DFT results

With PBE+D3(BJ), we obtain for a sheet of SnMoS4 (space group Cm) (2 layers) a mean distance to the nearest neighbour of 2.444 Å, a height between the outermost atoms of 8.877 Å and a mean spacing of the layers of 5.716 Å.
With GGA-PBEsol, we obtain for Ge2SiC (space group #31) a lattice constant a of 3.094 Å, a lattice constant b of 8.086 Å and a lattice constant c of 4.801 Å.
Calculations on ThCu2 (space group #191) with MACE-MPA-0 (machine-learned potential) yield a bulk modulus of 101 GPa.
With GGA-PBEsol, we obtain for HfTiSn2S8 (space group #12) a volume of 22 Å³/atom.
With DFT-LDA, we obtain for ScSbGe2Se5 (space group #156) (remark: doubtful: it includes the strain energy of another functional's geometry) an energy of mixing from Sc2Ge2Se5 and Sb2Ge2Se5 in the P-3m1 structure of -5.955 meV/atom.
Calculations on the (100) surface of RbMnSb (space group P4/nmm) (11.5 Å film) with GGA-PBEsol (remark: not the ground state) yield a surface energy of 0.4 J/m2.
With DFT-LDA, we obtain for a free-standing 2D crystal of Ti2N2ClBr (space group #25) (1-layer slab) a hole mass (harmonic mean over directions) of 0.169 m_e.
With r²SCAN, we obtain for HfZrSiGeO8 (space group #82) (remark: doubtful: it includes the strain energy of another functional's geometry) an energy of mixing from HfZrGe2O8 and HfZrSi2O8 in the I-4 structure of 4.585 meV/atom.
Calculations on S substituting for P (next to 2 Nb and 4 Ta) in TaNbP2 (space group Pmm2) (6.25% S) with GGA-PBEsol yield a lattice constant a of 3.284 Å, a lattice constant b of 3.310 Å, a lattice constant c of 5.694 Å, a mean distance from the doped site to its 6 nearest neighbours of 2.519 Å and a change in volume per atom of -0.243 %.
Calculations on ZnNiTe2 (space group #164) with GGA-PBEsol yield a formation energy of -0.1 eV/atom.
With PET-OMAD-S (machine-learned potential), we obtain for the (100) MnP-type IrSi surface (t_film = 8.3 Å) a surface energy of 2.8 J/m2.
Calculations on the (110) FeCoPtNi surface (space group #99) (t_film = 5.5 Å) with GGA-PBE yield a net magnetic moment of 1.5 μB/atom.
With r2SCAN+rVV10, we obtain for Au substituting for Zn in Sn2ZnO3 (space group P21/m) (1 in 4) a theoretical widest gap near the Fermi level of 0.537 eV and a theoretical gap between filled and empty levels of 0.000 eV.
With PET-OMAD-S (machine-learned potential), we obtain for the (001) MoPt2-type VPt2 surface (t_film = 12.6 Å) a surface energy of 2.3 J/m2.
With PBE+D3(BJ), we obtain for a free-standing 2D crystal of Zr2TiS3Se3 (space group #146) (2 layers thick) an ionization energy of 5.5 eV.
With revPBE+D3(BJ), we obtain for a sheet of Ge4H an ionization energy of 4.4 eV.